Formula  Case  Functional  Remark  Energy of the molecule beside the bond before it reacts (relative to the free gas and the empty glass) [eV]
amorphous silicon oxycarbide with 9% C and no H (modelled as Si42C10O64)  reaction Si-C + NH3 → Si-NH2 + H-C of one molecule with one Si-C bond, at one 1.96 Å bond picked for a low product, with the attacked Si bonded to 3 O and 1 C, and the leaving C to 4 Si at angles of 105°, 106° and 127° to the bond  r2SCAN+rVV10  not checked against measurements; the glass is a bond-switching model; other bonds change too  -0.59
organosilicate glass (SiCOH) with CH3/Si = 1/3 (Si30C10O55H30 model)  reaction Si-CH3 + NH3 → Si-NH2 + CH4 of one molecule with one Si-CH3 bond, at one 1.83 Å bond picked for a low product, with the attacked Si bonded to 3 O and 1 C, and the leaving C to 3 H and 1 Si at angles of 109°, 112° and 113° to the bond  rev-vdW-DF2 on r2SCAN+rVV10 geometries  not checked against measurements; the glass is a bond-switching model  -0.03